Calculated properties

| Compound | System | Functional | Remark | Result |
|---|---|---|---|---|
| gaseous RhH(CH3O)(EtCp) | - | ωB97X-D3(BJ) | - | dipole moment 3.34 D |
| antipolar o-Hf$_{0.5}$Zr$_{0.5}$O$_{2}$ (Pbca) with 6.25% of cation sites occupied by Ge and 6.25% by Ce | no applied stress, one SQS realization with cell contents Hf$_{14}$Zr$_{14}$Ge$_{2}$Ce$_{2}$O$_{64}$ | HSE06 on r²SCAN+rVV10 geometries | not checked against measurements | energy relative to the polar Pca21 phase 21.7 meV per formula unit |
| F_O defect in a-Ga-Zn-O (Ga/Zn = 1/1) | for E$_{F}$ at the conduction band minimum and ½F$_{2}$ and ½O$_{2}$ reservoirs, at the oxygen site formerly bound to gallium at 1.86 and 1.87 Å and zinc at 1.93 Å | HSE06 (relaxed in HSE06) | a learned potential made the glass; not checked against measurements; one site in one model | formation energy (charge +1) -0.53 eV |
| excess chlorine atom in a-Ti$_{37}$Al$_{27}$C$_{36}$ | single cell, most stable site, neighbours Ti 2.46, 2.54, 2.57, 2.75, 2.95 Å, no ZPE | DFT-r2SCAN | not checked against measurements; a site's energy may be too low, if the glass itself settled; a most stable site has a host atom moved to another place, and a lower one may have been missed; a learned potential made the glass | solution energy at the most stable site (per atom, from Cl2 gas) -0.61 eV |